DFT results

Within GGA-PBE, tetragonal Nb1 P1 S4 (I-4, #82) (-2% biaxial strain in the (001) plane) is found to have an energy difference ΔE with respect to the unstrained lattice of 0.816 meV atom⁻¹ and a ⟨σ∥⟩ (tension positive) of -0.232 GPa. Within PET-MAD-S 1.6 (machine-learned potential), rocksalt magnesium oxide (+3% uniaxial strain along [111]) is found to have an energy difference ΔE with respect to the unstrained lattice of 9.289 meV atom⁻¹ and a σ_uniaxial (tensile > 0) of 10.61 GPa.